First-principles data

ordered In₀.₅Ga₀.₅Bi (No. 122) / optPBE-vdW (remark: doubtful: it includes the strain energy of another functional's geometry) / E_form 0.03 eV atom⁻¹
Ti₂TaMoCu₂ intermetallic (No. 99) / EAM (force field) / C44 77.67 GPa / Poisson's ratio (Voigt–Reuss–Hill average) 0.317 / vL (polycrystal) 4.677 km/s / transverse wave speed cT in a polycrystalline solid 2.419 km/s / elastic-constant Debye temperature TD 322.5 K
ScNbZn₄ intermetallic (No. 216) / TASK / DOS within ~0.2 eV of EF 1.375 states/eV per atom
Fe₇Sn intermetallic (No. 139), -2% uniaxial strain along [001] / PET-OMat-S (machine-learned potential) / ΔE vs. the undeformed cell 0.982 meV atom⁻¹ / axial stress under uniaxial loading (tensile positive) -1.333 GPa
MoTe₂ (molybdenum ditelluride), two-dimensional crystal, +1.6% biaxial strain in its plane / mBEEF / vacuum work function 4.94 eV
Ti₂CoAl₃ intermetallic (No. 194) / EAM (force field) (remark: doubtful: it relaxed to a cell whose proportions differ from the given one's by over 8%) / softest optical mode frequency at q = 0 (negative if unstable) -60.74 1/cm
MnCo₄Ni₄ intermetallic (No. 139) / r2SCAN meta-GGA / net magnetization 1.52 μB/atom
silver gold oxide Ag₃Au₃O₄ (No. 166), +2.4% uniaxial strain along [0001] / MACE-MPA-0 (machine-learned potential) / ΔE vs. the undeformed cell 1.392 meV atom⁻¹ / axial stress under uniaxial loading (tensile positive) 1.037 GPa
Au (gold) / HSE06 hybrid DFT / DOS within ~0.2 eV of EF 0.231 states/eV per atom / mean Fermi velocity ⟨vF⟩ 16.60 10⁵ m/s
ZrPo (No. 194), +1.5% uniaxial strain along [1-100], other dimensions held / DFT (PBEsol) / softest optical mode frequency at q = 0 (negative if unstable) 91.37 1/cm
strontium calcium copper arsenide SrCaCu₂As₂ (No. 164) / SCAN (remark: doubtful: the gap is so narrow that the bands may be crossed or inverted) / calculated bandgap 0.09 eV
yttrium copper oxide Y₃CuO (No. 127) / DFT (PBEsol) / reflectance at 589 nm 48.77 % / refractive index at a wavelength of 589 nm 2.477 / extinction coefficient k at 589 nm 2.692 / refractive index at a wavelength of 193 nm 1.238 / extinction coefficient k at 193 nm 1.554 / softest optical mode frequency at q = 0 (negative if unstable) 59.36 1/cm